At the TASK level, an N vacancy with added F near the interface of Al2O3 on Al0.25Ga0.75N(0001) (4.0 Å into the Al0.25Ga0.75N from interface 1, the Ga face, (0001), of Al0.25Ga0.75N against Al2O3) (remark: one site in one model; the same calculation in HSE06 missed its lab check) shows a +2/0 CTL relative to the Al0.25Ga0.75N VBM of 2.25 eV.